Simulation summary

Formula; Method; Remark; Standard deviation over sites beside voids of the effective correlation energy U [eV]
an interstitial O2 molecule in amorphous In-Zn oxide (In:Zn = 1:3); HISS; "a learned potential made the glass; not checked against measurements, and a related check on crystals missed"; 0.41